At the r2SCAN+rVV10 with HSE06 band edges level, a P$_{\mathrm{i}}$ center in ordered InAs$_{0.75}$P$_{0.25}$ (space group Pmm2, #25) shows a transition level ε(0/+) measured from the VBM of 0.61 eV and a transition level ε(0/+) measured down from the CBM of 0.02 eV.

At the r2SCAN+rVV10 with HSE06 band edges level, Cu vacancy in stannite Cu2HgSiTe4 (space group I-42m) (in the growth that favours it most) shows a formation energy at the VBM for charge state 0 of 0.43 eV and a formation energy at the VBM for charge state -1 of 0.45 eV.

At the r²SCAN level, the (001) surface of W4O10(PO4) (space group P212121) (ending in O over WO, O, O and W) shows a surface formation energy of 0.65 J m⁻².

At the r²SCAN level, a dilute Al solute in Zr6RhTe2 (space group P-62m) (remark: it replaces Te) shows a solution enthalpy at the solid solubility limit of -0.25 eV and a volume change of -3.8 Å³ per solute atom.

At the HSE level, a N$_{\mathrm{O}}$ center in Ca$_{4}$Ta$_{2}$O$_{9}$ (space group P2$_{1}$/c, #14) (site 4e at 0.48 0.21 0.22) (remark: further charges may be stable) shows a transition level ε(2+/3+) measured from the VBM of 1.43 eV, a transition level ε(2+/3+) measured down from the CBM of 4.15 eV, a transition level ε(+/2+) measured from the VBM of 2.09 eV, a transition level ε(+/2+) measured down from the CBM of 3.49 eV, a transition level ε(-/+) measured from the VBM of 2.30 eV and a transition level ε(-/+) measured down from the CBM of 3.28 eV.

According to r2SCAN with HSE06 band edges, an Y$_{\mathrm{i}}$ center in Y$_{3}$IrO$_{6}$ (space group R-3, #148) has a transition level ε(-/0) measured from the VBM of 1.49 eV and a transition level ε(-/0) measured down from the CBM of 2.36 eV.

At the r²SCAN level, Al on Ga's site next to Sn on Ga's site in InGaZnO4 (space group P2/m) (an ordered alloy) shows a pairing energy for (Al$_{\mathrm{Ga}}$–Sn$_{\mathrm{Ga}}$)$^{+}$ formed from Al$_{\mathrm{Ga}}^{0}$ + Sn$_{\mathrm{Ga}}^{+}$ (positive if bound) of 0.02 eV.

At the HSE level, a N$_{\mathrm{O}}$ center in Ca$_{2}$BiGaO$_{6}$ (space group P2$_{1}$/c, #14) (site 4e at 0.36 0.21 0.05) shows a transition level ε(2+/3+) measured from the VBM of 1.64 eV, a transition level ε(2+/3+) measured down from the CBM of 1.10 eV, a transition level ε(-/0) measured from the VBM of 2.28 eV and a transition level ε(-/0) measured down from the CBM of 0.47 eV.

According to r²SCAN, the ordered Rb$_{0.5}$Na$_{0.5}$Li$_{3}$SiO$_{4}$ (001) surface (space group C2/m, #12) (top layer Rb, then 2 O, from the bulk band edges) has an IP of 4.15 eV.

At the r2SCAN with HSE06 band edges level, a Si$_{\mathrm{N}}$ center in AlN (aluminum nitride) (space group P4$_{2}$/mnm, #136) (remark: further charges may be stable) shows a number of unpaired electrons per defect of charge +3 of 0.00, a number of unpaired electrons per defect of charge 0 of 1 and a number of unpaired electrons per defect of charge -1 of 0.00.

At the r²SCAN level, the SrRu$_{2}$O$_{6}$ (0001) surface (space group P-31m, #162) (top layer a half layer of Sr, then 3 O) shows a local magnetic moment of the topmost Ru atoms of 1.34 Bohr magnetons.

At the r²SCAN level, the (010) surface of BaP10 (space group Cmc21) (ending in BaP over 2 P) shows a surface formation energy of 0.29 J m⁻².